{"compound": "ilmenite-type zinc metasilicate", "system": "external pressure of 2.5 GPa", "method": "LDA (VWN)", "computed energy band gap [eV]": 4.07}